DFT results

At the r2SCAN+rVV10 level, amorphous SiAlYOxNy (Si:Al:Y = 54:24:22, O:N = 95:5) (remark: a learned potential made the glass) shows a harmonic lattice specific heat C_V at 500 K of 0.810 J g⁻¹ K⁻¹ and a harmonic lattice specific heat C_V at 600 K of 0.855 J g⁻¹ K⁻¹. At the r2SCAN+rVV10 level, amorphous SiLaBOxNy (Si:La:B = 71:18:11, O:N = 73:27) (remark: a learned potential made the glass) shows a harmonic lattice specific heat C_V at 500 K of 0.732 J g⁻¹ K⁻¹ and a harmonic lattice specific heat C_V at 600 K of 0.779 J g⁻¹ K⁻¹. At the r2SCAN+rVV10 level, amorphous Ge32Te50Se13S5 (remark: a learned potential made the glass) shows a harmonic lattice specific heat C_V at 100 K of 0.188 J g⁻¹ K⁻¹, a harmonic lattice specific heat C_V at 150 K of 0.217 J g⁻¹ K⁻¹, a harmonic lattice specific heat C_V at 200 K of 0.230 J g⁻¹ K⁻¹, a harmonic lattice specific heat C_V at 250 K of 0.238 J g⁻¹ K⁻¹, a harmonic lattice specific heat C_V at 300 K of 0.242 J g⁻¹ K⁻¹ and a harmonic lattice specific heat C_V at 400 K of 0.246 J g⁻¹ K⁻¹. According to r2SCAN+rVV10, amorphous Ga₀.₂As₀.₄₄Se₀.₃₆ (remark: a learned potential made the glass) has a harmonic lattice specific heat C_V at 500 K of 0.324 J g⁻¹ K⁻¹ and a harmonic lattice specific heat C_V at 600 K of 0.326 J g⁻¹ K⁻¹. At the r2SCAN+rVV10 level, amorphous Ge₀.₂Sb₀.₂₂Te₀.₂₇Se₀.₃₁ (remark: a learned potential made the glass) shows a harmonic lattice specific heat C_V at 500 K of 0.246 J g⁻¹ K⁻¹ and a harmonic lattice specific heat C_V at 600 K of 0.247 J g⁻¹ K⁻¹. According to r2SCAN+rVV10, amorphous In₀.₆₄Zn₀.₃₆O₁.₃₂ (remark: a learned potential made the glass) has a harmonic lattice specific heat C_V at 500 K of 0.449 J g⁻¹ K⁻¹ and a harmonic lattice specific heat C_V at 600 K of 0.461 J g⁻¹ K⁻¹. According to r2SCAN+rVV10, amorphous AlYSiBOxNy (Al:Y:Si:B = 47:26:14:13, O:N = 68:32) (remark: a learned potential made the glass) has a harmonic lattice specific heat C_V at 100 K of 0.208 J g⁻¹ K⁻¹, a harmonic lattice specific heat C_V at 150 K of 0.339 J g⁻¹ K⁻¹, a harmonic lattice specific heat C_V at 200 K of 0.451 J g⁻¹ K⁻¹, a harmonic lattice specific heat C_V at 250 K of 0.542 J g⁻¹ K⁻¹, a harmonic lattice specific heat C_V at 300 K of 0.615 J g⁻¹ K⁻¹ and a harmonic lattice specific heat C_V at 400 K of 0.718 J g⁻¹ K⁻¹. At the r2SCAN+rVV10 level, amorphous Ge42Sb23Se35 (remark: a learned potential made the glass) shows a harmonic lattice specific heat C_V at 500 K of 0.285 J g⁻¹ K⁻¹ and a harmonic lattice specific heat C_V at 600 K of 0.286 J g⁻¹ K⁻¹. According to r²SCAN, amorphous Co₀.₄₁Fe₀.₁₅B₀.₂₄P₀.₂ (remark: a learned potential made the glass) has a harmonic lattice specific heat C_V at 500 K of 0.560 J g⁻¹ K⁻¹ and a harmonic lattice specific heat C_V at 600 K of 0.573 J g⁻¹ K⁻¹. According to r2SCAN+rVV10, amorphous Al56Si44 oxynitride with 5% N (remark: a learned potential made the glass) has a harmonic lattice specific heat C_V at 100 K of 0.240 J g⁻¹ K⁻¹, a harmonic lattice specific heat C_V at 150 K of 0.404 J g⁻¹ K⁻¹, a harmonic lattice specific heat C_V at 200 K of 0.546 J g⁻¹ K⁻¹, a harmonic lattice specific heat C_V at 250 K of 0.664 J g⁻¹ K⁻¹, a harmonic lattice specific heat C_V at 300 K of 0.761 J g⁻¹ K⁻¹ and a harmonic lattice specific heat C_V at 400 K of 0.902 J g⁻¹ K⁻¹. According to r2SCAN+rVV10, amorphous Zn₀.₅₆Ga₀.₂₆Sn₀.₁₈O₁.₃₁ (remark: a learned potential made the glass) has a harmonic lattice specific heat C_V at 500 K of 0.536 J g⁻¹ K⁻¹ and a harmonic lattice specific heat C_V at 600 K of 0.552 J g⁻¹ K⁻¹. According to r2SCAN+rVV10, amorphous Al₀.₆₇Si₀.₃₃O₁.₆₆₅ (remark: a learned potential made the glass) has a harmonic lattice specific heat C_V at 500 K of 0.998 J g⁻¹ K⁻¹ and a harmonic lattice specific heat C_V at 600 K of 1.06 J g⁻¹ K⁻¹. At the r2SCAN+rVV10 level, amorphous In₀.₆₁Ga₀.₂₉Sn₀.₁O₁.₅₅ (remark: a learned potential made the glass) shows a harmonic lattice specific heat C_V at 500 K of 0.452 J g⁻¹ K⁻¹ and a harmonic lattice specific heat C_V at 600 K of 0.466 J g⁻¹ K⁻¹. At the r²SCAN level, Ti₀.₅₃Zr₀.₄₇ glass (remark: a learned potential made the glass; some cells are partly ordered) shows a harmonic lattice specific heat C_V at 500 K of 0.358 J g⁻¹ K⁻¹ and a harmonic lattice specific heat C_V at 600 K of 0.361 J g⁻¹ K⁻¹. According to r²SCAN, Ni₀.₈₃Zr₀.₀₆P₀.₁₁ glass (remark: a learned potential made the glass; some cells are partly ordered) has a harmonic lattice specific heat C_V at 100 K of 0.233 J g⁻¹ K⁻¹, a harmonic lattice specific heat C_V at 150 K of 0.313 J g⁻¹ K⁻¹, a harmonic lattice specific heat C_V at 200 K of 0.356 J g⁻¹ K⁻¹, a harmonic lattice specific heat C_V at 250 K of 0.380 J g⁻¹ K⁻¹, a harmonic lattice specific heat C_V at 300 K of 0.394 J g⁻¹ K⁻¹ and a harmonic lattice specific heat C_V at 400 K of 0.409 J g⁻¹ K⁻¹. At the r2SCAN+rVV10 level, amorphous As24Sb7S69 (remark: a learned potential made the glass) shows a harmonic lattice specific heat C_V at 100 K of 0.288 J g⁻¹ K⁻¹, a harmonic lattice specific heat C_V at 150 K of 0.367 J g⁻¹ K⁻¹, a harmonic lattice specific heat C_V at 200 K of 0.415 J g⁻¹ K⁻¹, a harmonic lattice specific heat C_V at 250 K of 0.444 J g⁻¹ K⁻¹, a harmonic lattice specific heat C_V at 300 K of 0.462 J g⁻¹ K⁻¹ and a harmonic lattice specific heat C_V at 400 K of 0.483 J g⁻¹ K⁻¹. At the r2SCAN+rVV10 level, amorphous Si₀.₇₁Na₀.₁₉Al₀.₁O₁.₆₆₅ (remark: a learned potential made the glass; the cells have voids) shows a harmonic lattice specific heat C_V at 100 K of 0.299 J g⁻¹ K⁻¹, a harmonic lattice specific heat C_V at 150 K of 0.453 J g⁻¹ K⁻¹, a harmonic lattice specific heat C_V at 200 K of 0.579 J g⁻¹ K⁻¹, a harmonic lattice specific heat C_V at 250 K of 0.684 J g⁻¹ K⁻¹, a harmonic lattice specific heat C_V at 300 K of 0.771 J g⁻¹ K⁻¹ and a harmonic lattice specific heat C_V at 400 K of 0.903 J g⁻¹ K⁻¹. At the r2SCAN+rVV10 level, amorphous Sb₀.₃₃S₀.₆₇ (remark: a learned potential made the glass) shows a harmonic lattice specific heat C_V at 100 K of 0.244 J g⁻¹ K⁻¹, a harmonic lattice specific heat C_V at 150 K of 0.305 J g⁻¹ K⁻¹, a harmonic lattice specific heat C_V at 200 K of 0.340 J g⁻¹ K⁻¹, a harmonic lattice specific heat C_V at 250 K of 0.359 J g⁻¹ K⁻¹, a harmonic lattice specific heat C_V at 300 K of 0.372 J g⁻¹ K⁻¹ and a harmonic lattice specific heat C_V at 400 K of 0.385 J g⁻¹ K⁻¹. According to r2SCAN+rVV10, amorphous As24Se68Te8 (remark: a learned potential made the glass) has a harmonic lattice specific heat C_V at 500 K of 0.299 J g⁻¹ K⁻¹ and a harmonic lattice specific heat C_V at 600 K of 0.301 J g⁻¹ K⁻¹. According to r2SCAN+rVV10, amorphous Ge₀.₀₆Te₀.₆Se₀.₃₄ (remark: a learned potential made the glass) has a harmonic lattice specific heat C_V at 500 K of 0.229 J g⁻¹ K⁻¹ and a harmonic lattice specific heat C_V at 600 K of 0.230 J g⁻¹ K⁻¹. At the r2SCAN+rVV10 level, amorphous Si-H-N-C (22 at.% H, 7 at.% N and 6 at.% C, balance Si, 2.010 g/cm3) (remark: a learned potential made the glass; the alloy has partly unmixed) shows a harmonic lattice specific heat C_V at 500 K of 0.984 J g⁻¹ K⁻¹ and a harmonic lattice specific heat C_V at 600 K of 1.03 J g⁻¹ K⁻¹. According to r2SCAN+rVV10, amorphous As₀.₂Te₀.₆Se₀.₀₇S₀.₁₃ (remark: a learned potential made the glass) has a harmonic lattice specific heat C_V at 100 K of 0.189 J g⁻¹ K⁻¹, a harmonic lattice specific heat C_V at 150 K of 0.215 J g⁻¹ K⁻¹, a harmonic lattice specific heat C_V at 200 K of 0.227 J g⁻¹ K⁻¹, a harmonic lattice specific heat C_V at 250 K of 0.233 J g⁻¹ K⁻¹, a harmonic lattice specific heat C_V at 300 K of 0.237 J g⁻¹ K⁻¹ and a harmonic lattice specific heat C_V at 400 K of 0.241 J g⁻¹ K⁻¹. According to r2SCAN+rVV10, amorphous As₀.₀₇Se₀.₉₃ (remark: a learned potential made the glass) has a harmonic lattice specific heat C_V at 500 K of 0.312 J g⁻¹ K⁻¹ and a harmonic lattice specific heat C_V at 600 K of 0.313 J g⁻¹ K⁻¹. According to r2SCAN+rVV10, amorphous SiZrLaOxNy (Si:Zr:La = 66:19:15, O:N = 41:59) (remark: a learned potential made the glass) has a harmonic lattice specific heat C_V at 100 K of 0.176 J g⁻¹ K⁻¹, a harmonic lattice specific heat C_V at 150 K of 0.279 J g⁻¹ K⁻¹, a harmonic lattice specific heat C_V at 200 K of 0.368 J g⁻¹ K⁻¹, a harmonic lattice specific heat C_V at 250 K of 0.441 J g⁻¹ K⁻¹, a harmonic lattice specific heat C_V at 300 K of 0.501 J g⁻¹ K⁻¹ and a harmonic lattice specific heat C_V at 400 K of 0.589 J g⁻¹ K⁻¹.